Calculated properties

| crystal | symmetry | system | method | heat of formation [eV per atom] | experiment |
|---|---|---|---|---|---|
| 9R-BaRuO3 | R-3m | - | r2SCAN meta-GGA | -2.04 | - |
| Cu2RuTe3 | Pca2_1 | - | r2SCAN+rVV10 | -0.13 | - |
| Co4AsO7 | F-43m | - | r2SCAN+U | -1.13 | - |
| TaFe2As3 | P2_1/m | - | r2SCAN+rVV10 | -0.24 | - |
| zinc nitride | P4_2/nmc | no spin | r2SCAN meta-GGA | -0.03 | Zn3N2 (cubic D5_3 type, Ia-3): formation enthalpy -22.2 kJ/mol (298 K) |
| MgBe2H6 | C2/c | - | r2SCAN meta-GGA | -0.13 | - |
| AgNbSiS4 | P-1 | - | r2SCAN+rVV10 | -0.82 | - |
| Ge3MoN3 | C2/c | - | r2SCAN meta-GGA | -0.18 | - |